Simulation summary

Formula & Symmetry & Theory & Colour CIELAB (L*) & Colour CIELAB (a*) & Colour CIELAB (b*) & Colour CIELAB (C*) \\
\hline
monoclinic Mg$_8$Rh$_2$Ag & C2/m & r²SCAN & 82 & -2 & 0.00 & 2 \\
tetragonal LiRu$_2$B$_2$ & P4/mbm & r²SCAN & 78 & -1 & 5 & 5 \\
orthorhombic Ca$_8$Rh$_3$Pd$_2$ & Cmmm & r²SCAN & 79 & 1 & 8 & 8 \\
cubic Co$_4$RhPd & F-43m & r²SCAN & 81 & 0.00 & 0.00 & 0.00 \\